Simulation summary

| Formula | Symmetry | System | Method | Remark | Highest-frequency Γ mode without LO–TO splitting [1/cm] |
|---|---|---|---|---|---|
| ZnCdSb$_{2}$O$_{7}$ | Imma | - | MACE-MPA-0 (machine-learned potential) | without LO-TO splitting | 825 |
| romarchite (SnO) | - | (001)-plane biaxial strain: +2.4% | PBE+D3 | without LO-TO splitting | 411 |
| WMoN$_{2}$ | Pmm2 | +1.5% [010] uniaxial strain | DFT (PBEsol) | without LO-TO splitting | 584 |
| alpha-LiAlO$_{2}$ | - | under uniaxial strain of +2.4% in the [1$\bar{1}$00] direction, other dimensions fixed | CHGNet 0.3.0+D3(BJ) (machine-learned potential) | without LO-TO splitting | 615 |